DFT results

When GeIn4STe6 (P-3m1, #164) (lattice parameters set to GeAs4STe6 values) is calculated with r²SCAN+rVV10, the electronic DOS in a window of about ±0.4 eV centered on the Fermi energy is 0.292 states/eV per atom.

We ran r²SCAN+rVV10 on SnSe (I4/m, #87) and found that its ΔHf is -0.36 eV atom⁻¹. Measurements on SnSe (Pnma) find a formation enthalpy of -21.7 kcal/mol (298 K, hot-zone calorimetry).

We ran vdW-DF2 on zinc-blende CdS (under uniaxial strain of -1.5% in the [111] direction) and found that its total energy per atom referenced to zero strain is 1.232 meV per atom and its uniaxial stress (+ tensile, − compressive) is -0.828 GPa.

When MgBa2Se2I2 (I4/mmm, #139) (lattice parameters set to Ba2MgS2I2 values) is calculated with PBEsol+D3(BJ), the computed minimum direct energy gap is 2.064 eV.

When Y2ZrO3 (I4/mmm) is calculated with HSE06 hybrid DFT, the bulk elastic modulus is 164 GPa.

We ran DFT-LDA on YLaSiSe (R3m, #160) and found that its ΔHf is -1.36 eV atom⁻¹.

When ordered In1.5Ga0.5S1.5Se1.5 (R3, #146) (biaxially strained by -1% in the (0001) plane) is calculated with r2SCAN meta-GGA, the unit cell dimension a is 6.593 angstrom, the cell parameter along the c axis is 18.09 angstrom, the theoretical density is 5.467 g cm⁻³, the average nearest-neighbor distance is 2.555 angstrom, the distance from selenium to the closest atom in its first coordination shell is 2.636 angstrom and the longest Se bond length in the first coordination shell is 2.812 angstrom.

We ran GGA-PBEsol on ordered Mg0.5Zn0.5Se (P-4m2, #115) (biaxially strained by +1.5% in the (001) plane) and found that its total energy per atom referenced to zero strain is 1.670 meV per atom and its mean biaxial stress (tension positive) is 0.831 GPa.